Calculated properties

| formula | space group | system | functional | calculated band gap [eV] |
|---|---|---|---|---|
| (001) Pd4Te surface | P-421c | 14.4 Å thick layer | HSE06 | 0.0 |